First-principles data

[r²SCAN+rVV10] RbLi2AgBr4 (space group I-42m): density of states effective mass for electrons = 0.39 mₑ, CB effective density of states at 300 K = 6e+18 cm^-3, energy separation to the next conduction band = 1.31 eV, hole mass = 8.0 mₑ, effective hole mass for density of states calculations = 8.6 mₑ, effective density of states for holes at T = 300 K = 6.3e+20 cm^-3